First-principles data

SrNb3Se6 (#193); r2SCAN+rVV10; Re(ε) at 633 nm: 15; imaginary part of the dielectric function at 633 nm: 5.4
La2Sc2Si2O (#139); r²SCAN; Re(ε) at 633 nm: 3.3; imaginary part of the dielectric function at 633 nm: 15
La3Mg3PdIn2 (P-62m); r²SCAN; Re(ε) at 633 nm: -4.3; imaginary part of the dielectric function at 633 nm: 21
CaCuAg (#14); r²SCAN; Re(ε) at 633 nm: -11; imaginary part of the dielectric function at 633 nm: 11
ZnIn2Ga9 (#123); r²SCAN; Re(ε) at 633 nm: -43; imaginary part of the dielectric function at 633 nm: 27
BaCaSi2 (#26); r²SCAN; Re(ε) at 633 nm: 9.6; imaginary part of the dielectric function at 633 nm: 14
HfFe4In (#216); r²SCAN; Re(ε) at 633 nm: 0.75; imaginary part of the dielectric function at 633 nm: 25
Sc5IrPt2 (Pbam); r²SCAN; Re(ε) at 633 nm: -0.62; imaginary part of the dielectric function at 633 nm: 17
Sc6InAs2Te3 (#12); r²SCAN; Re(ε) at 633 nm: 3.9; imaginary part of the dielectric function at 633 nm: 9.4
La4Rh3Cu (#25); r²SCAN; Re(ε) at 633 nm: 0.76; imaginary part of the dielectric function at 633 nm: 24
CaYGa3 (#63); r²SCAN; Re(ε) at 633 nm: 0.07; imaginary part of the dielectric function at 633 nm: 18
La2Zn5Si3 (P-4m2); r²SCAN; Re(ε) at 633 nm: -8.0; imaginary part of the dielectric function at 633 nm: 29
Ni3Sn2Se2 (R-3m); r²SCAN; Re(ε) at 633 nm: 1.4; imaginary part of the dielectric function at 633 nm: 17
Ti4AlAsN2 (#187); r²SCAN; Re(ε) at 633 nm: 4.7; imaginary part of the dielectric function at 633 nm: 22
Ca3Zn2Ge2 (#12); r²SCAN; Re(ε) at 633 nm: 6.5; imaginary part of the dielectric function at 633 nm: 20
Nb5N6 (#193); r²SCAN; Re(ε) at 633 nm: 6.2; imaginary part of the dielectric function at 633 nm: 18